Computed values

Sc2N (R-3m, #166), (11-20) face, 9.6 Å thick film by DFT-LDA → mean density of states in a window of roughly ±0.2 eV centred on E_F 1.065 states/eV per atom